Simulation summary

compound & symmetry & system & theory & result \\
\hline
TaNbW$_2$Se$_8$ & Pmm2 & - & rev-vdW-DF2 & density of states within about 0.4 eV of the Fermi level 0.383 states/eV per atom \\
Fe$_6$PtNi$_5$ & P4/mmm & - & PET-OMat-S (machine-learned potential) & volume 12 Å³/atom \\
Ge2VSbSe5 & P3m1 & - & HSE03 & largest spin moment on one atom 2.017 μB \\
KRbCd$_2$O$_3$ & R$\bar{3}$m & pressure: 2 GPa & DFT (PBE) & lattice constant a 6.662 Å; lattice constant c 13.82 Å; density 3.728 g/cm³; mean distance to the nearest neighbour 2.392 Å; shortest distance from K to its first shell of neighbours 3.331 Å; longest distance from K to its first shell of neighbours 3.331 Å \\